DFT results

formula & theory & E_f [eV per atom] \\
\hline
cubic TaPb2ScO6 & MACE-MPA-0 (machine-learned potential) & -2.51 \\